orthorhombic ZrBaGe2 (Pmn2_1) was studied in DFT-PBE, where its theoretical energy band gap equals 0.00 eV.

Within DFT-PBEsol, a Pt atom occupying a Pd lattice site in cubic PdFeMnSi (F-43m) (doped with 25% platinum) is found to have a density of states within about 0.4 eV of the Fermi energy of 0.478 states/eV per atom, a spin polarization around the Fermi energy of 44.93 %, a M_tot per cell of 19.83 μB and a highest spin moment of any atom of 3.110 μB.

The (001) surface of ReSi (P213) (4.8 Å film) was studied in r²SCAN+rVV10, where its density of states within about 0.2 eV of the Fermi energy equals 0.546 states/eV per atom.

A neutral vacancy on the Ga sublattice (site 2 of 2) in orthorhombic AlGa2InSb4 (Pmm2) (-1.6% biaxial strain in the (001) plane ({001} in the parent tetragonal cell), 32-atom supercell, referenced to the pure elements) was studied in PBE+rVV10L (remark: doubtful: it includes the strain energy of another functional's geometry), where its formation energy equals 1.44 eV.

Within PET-OMat-S (machine-learned potential), the (11-20) facet of O3-type CrNaS2 (R-3m) (thickness t = 8.8 Å) is found to have a surface energy γ of 0.76 J/m^2.

monoclinic Zn2Cd2Mg2SO5 (Cm) was studied in HSE06@PBE, where its theoretical energy band gap equals 1.12 eV.

Neutral antisite Cu on the Rh sublattice in 3R-RhCuO2 (28-atom cell, chemical potentials of the pure elements) was studied in SevenNet-0+D3(BJ) (machine-learned potential), where its formation energy equals 0.01 eV.

Within DFT-r2SCAN, orthorhombic WK2Br3Cl3 (Fmm2) (remark: doubtful) is found to have a density of states within about 0.4 eV of the Fermi energy of 0.744 states/eV per atom.

orthorhombic Si2SnGe (Pmm2) was studied in PET-OMat-S (machine-learned potential), where its bulk modulus B equals 62 GPa.

Within DFT-PBEsol, the (100) facet of orthorhombic Sb2Te3 (Immm) (thickness t = 8.6 Å) is found to have a density of states within about 0.2 eV of the Fermi energy of 0.491 states/eV per atom.

Within DFT-PBEsol, monoclinic Zn2Cd4TeS5 (C2) is found to have an electron band mass of 0.11 m₀.

cubic InAl3As4 (P-43m) was studied in GFN1-xTB (tight binding), where its mean atomic volume equals 22.6 Å³/atom.

orthorhombic TiW2HfO8 (Cmmm) was studied in PET-MAD-S 1.6 (machine-learned potential), where its bulk modulus B equals 246 GPa.

Within DFT-PBEsol, Nb on a lattice site in alpha-Fe (1/32 substitution) is found to have a density of states within about 0.4 eV of the Fermi energy of 0.876 states/eV per atom, a spin polarization around the Fermi energy of 27.91 %, a M_tot per cell of 65.06 μB and a highest spin moment of any atom of 2.290 μB.

Within PBE+D3(BJ), an isolated sheet of monoclinic Ga2TeSe (Cm) (1L) (remark: doubtful) is found to have an E_vac − E_VBM of 5.28 eV.

A (001) slab of MnP (t ≈ 9 Å, outermost P atoms replaced with As) was studied in DFT-PBE, where its average nearest-neighbor distance ⟨dNN⟩ equals 2.299 Å, its geometric thickness (center to center of the outermost atoms) equals 8.469 Å and its nearest-neighbor distance between a substituted site and the rest of the film equals 2.465 Å.

The (10-11) facet of rhombohedral GeSb2Te4 (R-3m) (thickness t = 7.3 Å) was studied in PET-MAD-S 1.6 (machine-learned potential), where its surface energy γ equals 0.20 J/m^2.

awaruite (Ni3Fe) was studied in DFT-r2SCAN, where its net magnetic moment μ equals 1.30 μ_B/atom. When Ni3Fe (Pm-3m) is measured, the saturation moment per atom is 1.2 μB (Cu3Au type, ordered, approximate).

A neutral vacancy on the Ba sublattice in tetragonal MoCaBa2O6 (I4/m) (40-atom simulation cell) was studied in DFT-PBE, where its avg. 1NN radial relaxation around the defect (+ outward, − inward) equals 0.132 Å and its greatest distance moved by any host atom equals 0.268 Å.

Within MACE-MPA-0 (machine-learned potential), triclinic SnSiGeO6 (P1) is found to have a mean atomic volume of 15.3 Å³/atom.

A sheet of WSSe (Cm) (1 layer) was studied in r²SCAN+rVV10 (remark: doubtful), where its electron affinity χ equals 4.05 eV.

Within PET-MAD-S 1.6 (machine-learned potential), the (10-10) facet of hcp Al (thickness t = 4.9 Å) is found to have a surface energy γ of 0.83 J/m^2. Measurements on Al (fcc, Fm-3m) find a mean surface energy of 1.1 J/m².

Within HSE06@PBE, an isolated sheet of trigonal ZrPCl (P3m1) (layer count 3) (remark: doubtful) is found to have an electron affinity χ of 3.35 eV.

Within PET-OMat-S (machine-learned potential), the (100) facet of monoclinic Pb5Se4Te (C2/m) (thickness t = 6.3 Å) is found to have a surface energy γ of 0.39 J/m^2.